{"formula": "WMoS2Se2", "case": "free-standing 2D crystal, biaxially strained in plane by +1.6%", "xc": "Stillinger-Weber (force field)", "E(ε) − E(0) [meV per atom]": 6.430, "average in-plane stress (tensile positive) [N/m]": 2.084}
{"formula": "MnFeCo3Ni3", "sg": "P4mm", "case": "uniaxial strain ∥ [001]: +1.5%", "xc": "MEAM (force field)", "E(ε) − E(0) [meV per atom]": 1.292, "applied uniaxial stress (σ > 0 for tension) [GPa]": 2.472}
{"formula": "MnFe2Ni9", "sg": "Cmmm", "case": "(001) plane strained biaxially by -1.5%, remaining dimensions unchanged", "xc": "DFT (PBEsol)", "remark": "doubtful", "E(ε) − E(0) [meV per atom]": 7.344}
{"formula": "AlInPAs", "sg": "R3m", "case": "+0.8% biaxial strain in the (11-20) plane", "xc": "DFT (LDA)", "remark": "doubtful: it includes the strain energy of another functional's geometry", "E(ε) − E(0) [meV per atom]": 8.125}
{"formula": "GeSiN2O", "sg": "P21", "case": "under biaxial strain of -3% in the (100) plane", "xc": "SevenNet-0 (machine-learned potential)", "E(ε) − E(0) [meV per atom]": 15.01, "mean in-plane stress (negative in compression) [GPa]": -6.080}
{"formula": "ZrSi2O6", "sg": "C222", "case": "+4.5% biaxial strain in the (001) plane", "xc": "CHGNet 0.3.0 (machine-learned potential)", "E(ε) − E(0) [meV per atom]": 16.15, "mean in-plane stress (negative in compression) [GPa]": 3.339}
{"formula": "PdNi7", "sg": "Pmmm", "case": "under biaxial strain of +1.5% in the (001) plane", "xc": "MEAM (force field)", "E(ε) − E(0) [meV per atom]": 5.065, "mean in-plane stress (negative in compression) [GPa]": 4.660}
{"formula": "CsB2C6", "sg": "Amm2", "case": "uniaxial strain ∥ [010]: +1.6%", "xc": "PET-OMat-S (machine-learned potential)", "E(ε) − E(0) [meV per atom]": 4.422, "applied uniaxial stress (σ > 0 for tension) [GPa]": 5.641}
{"formula": "ZnGeTi2O6", "sg": "R3", "case": "under biaxial strain of -3% in the (0001) plane", "xc": "PET-MAD-S 1.6 (machine-learned potential)", "E(ε) − E(0) [meV per atom]": 15.53, "mean in-plane stress (negative in compression) [GPa]": -7.794}
{"formula": "In5P3As2", "sg": "R3m", "case": "under biaxial strain of +1.2% in the (0001) plane", "xc": "DFT (PBEsol)", "E(ε) − E(0) [meV per atom]": 2.950, "mean in-plane stress (negative in compression) [GPa]": 1.471}
{"formula": "Mg2Cd3Zn3O8", "sg": "P3m1", "case": "uniaxial strain ∥ [0001]: +1.2%", "xc": "MACE-MPA-0 (machine-learned potential)", "E(ε) − E(0) [meV per atom]": 0.709, "applied uniaxial stress (σ > 0 for tension) [GPa]": 1.380}
{"formula": "TaTi4C5", "sg": "R-3m", "case": "under biaxial strain of +1.5% in the (0001) plane", "xc": "PET-MAD-S 1.6 (machine-learned potential)", "E(ε) − E(0) [meV per atom]": 7.066, "mean in-plane stress (negative in compression) [GPa]": 7.199}